Simulation summary

wurtzite AlSb (P63mc) (+1.5% biaxial strain in the (0001) plane, other dimensions held) was studied in DD-r2SCANH, where its computed band gap equals 1.52 eV. Experimentally, unstrained AlSb (F-43m) has a band gap of 1.65 eV (indirect).
Within HISS+SOC, Cs2SiH6 (Fm-3m) is found to have a computed band gap of 3.86 eV.
BaCa2Ag (P4/mmm) was studied in HISS+SOC, where its computed band gap equals 0.00 eV.
the Mn-Co-Ga compound MnCo₄Ga₃ (R-3m) (biaxial ε_∥ = -1.2%, (0001) plane) was studied in HISS, where its computed band gap equals 0.00 eV.
tantalum oxide (Ta₂O₅) (C2/m) (at 6 GPa) was studied in hybrid DFT (HSE06), where its computed band gap equals 3.63 eV. In experiments on Ta2O5 (phase not stated) at ambient pressure, the band gap is 3.9 eV.
Ta (Im-3m) was studied in HSE12s, where its computed band gap equals 0.00 eV. When Ta (Im-3m) is measured, the band gap is 0 eV (a metal, no gap).
cesium niobium oxide (CsNbO₃) (P4mm) was studied in TPSSh, where its computed band gap equals 2.52 eV.
Within hybrid DFT (HSE06), Hf₄V₂CN (P-3m1) is found to have a computed band gap of 0.00 eV.
Within DD-RSH-CAM, CsGaTe2 (P-1) is found to have a computed band gap of 2.82 eV.
TeSeO₆ (R-3) (+1.2% axial strain in the [0001] direction) was studied in GW (G₀W₀@HSE06), where its computed band gap equals 3.15 eV.
tin silicide (SnSi₃) (Pmmn) (biaxial ε_∥ = -2.25%, (010) plane) was studied in GW (G₀W₀@r2SCAN) (remark: doubtful), where its computed band gap equals 0.62 eV.
Within hybrid DFT (HSE06), cubic SnTe (+1% axial strain in the [110] direction) is found to have a computed band gap of 0.25 eV. In experiments on unstrained SnTe (rock-salt, Fm-3m), the band gap is 0.3 eV (0 K, direct).
Within hybrid DFT (HSE06), zinc cadmium indium sulfide (Zn₃Cd₂In₂S₈) (F222) (-3.6% (001) biaxial strain, out-of-plane dimension fixed) is found to have a computed band gap of 2.51 eV.
the Y-Au-Cd compound YAu₂Cd (Fm-3m) was studied in HSE12s, where its computed band gap equals 0.00 eV.
Within DFT (LDA), CsBrF₆ (R-3m) (biaxial ε_∥ = +1.5%, (11-20) plane) is found to have a computed band gap of 3.41 eV.
Within r2SCANh, Sb₈Te₅S₇ (Pm) is found to have a computed band gap of 1.05 eV.